surface-hydroxylated (0001) α-Al2O3 (areal density of bridging OH = 15.3 nm⁻²), O atom (in C2H6AlO3; bonded to 2 O) of the adsorbed product of the step O-AlMe2* + O3 → O-AlMe(CH2-OOOH)* (earlier: AlMe3 monomer binds at O-H and loses Me as CH4), at a coverage of 0.73/nm² by HSE06 ΔSCF on r2SCAN+rVV10 geometries (remark: its lab check passed, but had no case like this; the product may have lower forms; less sure, as electrons probably drifted into a level that the hole pulls down) -> O 1s BE (vs. E_vac of the adsorbate-free surface, one-point calibration to experiment) 538.66 eV, O 1s core-level shift with respect to the substrate line 4.51 eV
(-111)-oriented monoclinic HfO2 after surface hydroxylation (2.3 × 10¹⁴ terminal and 2.3 × 10¹⁴ bridging OH groups/cm²), O atom (bonded to Mo) of intact adsorbed MoOCl4, at a coverage of 0.76/nm² by PBEsol ΔSCF on r2SCAN+rVV10 geometries (remark: its lab check passed, but had no case like this; partly dissociated, with a bond stretched by over 18%; a bond of the surface opens; less sure, as electrons probably drifted into a level that the hole pulls down) -> O 1s BE (vs. E_vac of the adsorbate-free surface, one-point calibration to experiment) 536.69 eV, O 1s core-level shift with respect to the substrate line 1.34 eV
amorphous SiO2 with a surface OH density of 4.1 nm⁻², surface O atom (bonded to Si, and to Hf of the adsorbate; 0.3 Å below the adsorbate-free surface's top heavy atom; one of 2 alike) beside the adsorbed product of the step O-H* + O-Hf(OH)3* → (O)2Hf(OH)2* + H2O (earlier: HfCl4 binds at O-H and loses Cl as HCl, then H2O replaces the grafted group's Cl with OH, releasing HCl (three times)), at a coverage of 0.69/nm² by PBEsol ΔSCF on r2SCAN+rVV10 geometries (remark: its lab check passed, but had no case like this; one small patch, and a learned potential made the glass; the surface is metastable, as it has a lower form; the product may have lower forms) -> O 1s BE (vs. E_vac of the adsorbate-free surface, one-point calibration to experiment) 537.22 eV, O 1s core-level shift with respect to the substrate line -0.94 eV
amorphous HfO2 layer between (001)-oriented TiN electrodes with an additional 5.2 oxygen atoms per square nanometre, O atom (bonded to 2 Ti at 1.94 to 2.00 Å and 2 Hf at 2.54 to 2.56 Å; 1.9 Å into the amorphous HfO2 from the electrode's outer plane) in a stack by r2SCAN ΔSCF (remark: atoms' shifts narrowly missed their lab check; one small model of the interface; the stack has a lower, rebuilt form; the oxide's binding energies are probably too high) -> O 1s BE (vs. EF, calibrated to one measured line) 529.39 eV
GaAs(110) surface with every topmost Ga capped by one OH and every topmost As by one H, O atom (in ClMoO2; bonded to Mo; one of 2 alike) of the adsorbed product of the step O-H* + MoO2Cl2 → O-MoO2Cl* + HCl, at a coverage of 0.74/nm² by HSE06 ΔSCF on r2SCAN+rVV10 geometries (remark: its lab check passed, but had no case like this; the surface is metastable, as it has a lower form; the product may have lower forms; less sure, as electrons probably drifted into a level that the hole pulls down) -> O 1s BE (vs. E_vac of the adsorbate-free surface, one-point calibration to experiment) 535.82 eV
Mo(110) with half a monolayer of O adsorbed at three-fold hollows in a (2×1) pattern, O atom (bonded to C, and to 2 Mo of the surface) of intact adsorbed acetic acid, at a coverage of 0.89/nm² by RPBE ΔSCF on r2SCAN+rVV10 geometries -> O 1s BE (vs. EF, one-point calibration to experiment) 532.81 eV
clean NiSi(010) surface (indexed in Pnma with b as the shortest axis), O atom (bonded to H and C, and to Ni of the surface) of intact adsorbed CF3COOH, at a coverage of 0.89/nm² by PBEsol ΔSCF on r2SCAN+rVV10 geometries (remark: its lab check passed, but had no case like this; the thin slab distorts; the surface is metastable, as it has a lower form; at best metastable, as a reacted form is lower) -> O 1s BE (vs. EF, one-point calibration to experiment) 533.20 eV
Ir(111) with one fcc-bound O atom per four top-layer Ir atoms (2×2 periodicity), surface O atom (bonded to 2 Ir, and to Si of the adsorbate; 0.5 Å above the adsorbate-free surface's top heavy atom) beside reacted SiH4 (split into SiH2 (on Ir and O) and 2 × H (on Ir)), at a coverage of 0.98/nm² by r2SCAN ΔSCF on r2SCAN+rVV10 geometries (remark: its lab check passed, but had no case like this; other products may be lower) -> O 1s BE (vs. EF, one-point calibration to experiment) 529.85 eV
clean (100)-oriented TiN surface, O atom (in C8H10O2Ru; bonded to C, and to Ti of the surface; O-C 1.20 Å, O-surface Ti 2.22 Å) of the adsorbed product of the step Ru(dmbd)(CO)3 → Ru(dmbd)(CO)2* + CO* (dmbd = 2,3-dimethylbutadiene), at a coverage of 0.86/nm² by RPBE ΔSCF on r2SCAN+rVV10 geometries (remark: its lab check passed, but had no case like this; the product may have lower forms) -> O 1s BE (vs. EF, one-point calibration to experiment) 532.24 eV
OH-terminated Si(111) (one OH per surface Si atom), O atom (in ClMoO2; bonded to Mo; accepting an H bond from O; one of 2 alike) of the adsorbed product of the step O-H* + MoO2Cl2 → O-MoO2Cl* + HCl, at a coverage of 0.87/nm² by HSE06 ΔSCF on r2SCAN+rVV10 geometries (remark: its lab check passed, but had no case like this; an idealized termination; the product may have lower forms; less sure, as electrons probably drifted into a level that the hole pulls down) -> O 1s BE (vs. E_vac of the adsorbate-free surface, one-point calibration to experiment) 535.59 eV
gaseous (cyclopentadienyl)trimethoxotitanium (TiCp(OMe)3), O atom (bonded to C and Ti; one of 3 alike), one molecule in free space by r2SCAN ΔSCF on r2SCAN+rVV10 geometries -> O 1s CEBE (vs. vacuum, calibrated to one measured line) 536.55 eV, O 1s core-level shift with respect to O bound to 2 H atoms in gaseous H2O -3.35 eV, initial-state contribution to the oxygen 1s chemical shift from oxygen with 2 bonded hydrogen neighbours in H2O vapour -0.62 eV, final-state term of ΔBE(O 1s) vs. gas-phase H2O (reference O bonded to 2 H) -2.73 eV
a-Si3N4 with 4.3 NH2 sites and 4.3 NH sites per nm² of surface, O atom (in CO2; bonded to C; accepting 2 H bonds from N) of reacted CO2 (turned into CH2NO2 (with NH2 from the slab, on Si)), at a coverage of 0.86/nm² by r2SCAN ΔSCF on r2SCAN+rVV10 geometries (remark: its lab check passed, but had no case like this; one small patch, and a learned potential made the glass; the surface is metastable, as it has a lower form; other products may be lower) -> O 1s BE (vs. E_vac of the adsorbate-free surface, one-point calibration to experiment) 536.23 eV
AlN(0001), with OH on three in four of the top Al atoms and H2O on the rest, surface O atom (bonded to H and Al; accepting an H bond from O; level with the surface's top heavy atom; one of 9 alike) by HSE06 ΔSCF on r2SCAN+rVV10 geometries (remark: its lab check passed, but had no case like this; the slab has an unscreened polarization field; the surface is metastable, as it has a lower form) -> O 1s CEBE (vs. vacuum, calibrated to one measured line) 536.27 eV
clean monoclinic ZrO2(-111) surface, surface O atom (bonded to 2 Zr, and to Hf of the adsorbate; 0.1 Å below the adsorbate-free surface's top heavy atom; one of 2 alike) beside the adsorbed product of the step HfCl3* → HfCl2* + Cl* (earlier: HfCl4 dissociates at its bond to Cl), at a coverage of 0.75/nm² by r2SCAN ΔSCF on r2SCAN+rVV10 geometries (remark: its lab check passed, but had no case like this; the product may have lower forms) -> O 1s BE (vs. E_vac of the adsorbate-free surface, one-point calibration to experiment) 535.35 eV, O 1s core-level shift with respect to the substrate line 0.20 eV, O 1s initial-state shift vs. the substrate line 0.14 eV, final-state contribution to the O 1s core-level shift relative to the substrate peak 0.06 eV
gaseous pentamethoxotantalum (Ta(OMe)5), O atom (bonded to C and Ta; one of 5 alike), isolated molecule by HSE06 ΔSCF on r2SCAN+rVV10 geometries (remark: its lab check passed, but lacked some of these elements) -> O 1s CEBE (vs. vacuum, calibrated to one measured line) 537.00 eV, O 1s core-level shift with respect to O bound to 2 H atoms in gaseous H2O -2.90 eV
gaseous dichlorodioxotungsten (WO2Cl2), O atom (bonded to W; one of 2 alike), one molecule in free space by r2SCAN ΔSCF on r2SCAN+rVV10 geometries (remark: its lab check passed, but lacked some of these elements) -> O 1s CEBE (vs. vacuum, calibrated to one measured line) 538.13 eV, O 1s core-level shift with respect to O bound to 2 H atoms in gaseous H2O -1.77 eV, initial-state contribution to the oxygen 1s chemical shift from oxygen with 2 bonded hydrogen neighbours in H2O vapour 1.22 eV, final-state term of ΔBE(O 1s) vs. gas-phase H2O (reference O bonded to 2 H) -2.99 eV